{"formula": "zinc-blende AlAs", "sg": "F-43m", "case": "C on As's site next to a vacancy of As, charge +2, Cs symmetry, local vibrational mode: the highest of 8, mainly a stretch of Al-C", "xc": "DFT (r2SCAN)", "remark": "the structure may be metastable in r2SCAN", "harmonic isotope shift ν(¹³C) − ν(¹²C) for substitution of the defect C atom [cm^-1]": -21.9}
{"formula": "clean Al(111) surface after addition of 3.6 F/nm²", "case": "recoil ejection of AlF from the surface, outward-normal kick to the whole AlF group incl. shared ligands, 8 Al-Al and 1 F-Al bonds to the surface, Al 3.72 Å below the highest atom, 0.83 nm² cell, 0 K, single trajectory at 4.942 eV recoil", "xc": "r2SCAN molecular dynamics", "potential energy gain after 13.07 fs [eV]": 0.60, "potential energy gain after 23.79 fs [eV]": 1.37, "potential energy gain after 39.96 fs [eV]": 1.83, "potential energy gain after 57.89 fs [eV]": 2.25, "potential energy gain after 84.41 fs [eV]": 3.14, "potential energy gain after 113.47 fs [eV]": 3.57}
{"formula": "a-InZnO (In:Zn = 1:3)", "case": "In atom (bonded to 5 O; 3.51 Å from the defect) at an O vacancy (charge 0; the missing O was bonded to 4 Zn; nearest metals Zn at 1.2 Å, Zn at 1.5 Å, Zn at 2.6 Å, Zn at 3.0 Å and Zn at 3.0 Å)", "xc": "LAK on r2SCAN geometries", "remark": "such values missed their lab check, which had only other elements; a learned potential made the glass; it may ionize in a larger cell; includes a lasting rearrangement of the glass", "¹¹⁵In nuclear quadrupole coupling constant (C_Q) [MHz]": -101}
{"formula": "pristine NiSi(010) in the Pnma setting with b as the smallest lattice parameter", "case": "surface Si atom (bonded to 4 Ni, and to F of the adsorbate; 0.1 Å below the adsorbate-free surface's top heavy atom) beside intact adsorbed TaF5, coverage 0.89 × 10¹⁴ cm⁻²", "xc": "r2SCAN on r2SCAN+rVV10 geometries", "remark": "the thin slab distorts; the surface is metastable, as it has a lower form; partly dissociated, with a bond stretched by over 18%; at best metastable, as a reacted form is lower", "ground-state q_Bader(Si) [e]": 0.98, "net Bader charge of the core-ionized silicon atom, core-hole charge included [e]": 0.33}
{"formula": "amorphous 2:3:1 indium-gallium-zinc oxide", "case": "O atom (bonded to 1 In and 2 Ga; 2.53 Å from the defect) at an O vacancy (charge +2; the missing O was bonded to 2 In and 1 Ga; nearest metals In at 1.7 Å, Ga at 2.1 Å, In at 2.5 Å, Ga at 2.8 Å and Zn at 3.0 Å)", "xc": "DFT (r2SCAN)", "remark": "not checked against measurements; a learned potential made the glass; includes a lasting rearrangement of the glass; without the cell's charged background, about 0.2 eV higher per unit of positive charge; with the core hole its sign may differ", "O 1s binding energy shift without final-state effects, relative to the O average in the defect-free film [eV]": 0.84, "initial-state O 1s core-level shift (CLS) from the same atom's binding energy in the pristine structure [eV]": 0.34}
{"formula": "monoclinic HfO₂", "case": "missing oxygen atom next to a missing oxygen atom (v_{O}–v_{O}), at O sites with 4 Hf neighbors (average 2.20 Å) and 4 Hf neighbors (average 2.20 Å), spin moment 1 μB in the -1 charge state and 0 μB in the -2 charge state", "xc": "DFT (r2SCAN)", "remark": "the spin is unsure; such energies were too low in their lab check", "vertical photoionisation energy for electron release from charge state -2 [eV]": 0.69}
{"formula": "HfO₂ (polar orthorhombic, No. 29) doped with Sc and Mo on 12.5% and 6.25% of the cation sites respectively", "case": "zero pressure, one Hf₂₆Sc₄Mo₂O₆₄ SQS", "xc": "r2SCAN+rVV10", "theoretical density [g/cm³]": 9.493, "effective infrared-active mode frequency [cm^-1]": 306}
{"formula": "additional platinum atom in the amorphous Al₂O₃ matrix", "case": "net charge 0, mean of the cells", "xc": "PBEsol on r2SCAN geometries", "remark": "not checked against measurements; a learned potential made the glass", "energy barrier to migrate 10 Å from the most stable site [eV]": 3.07}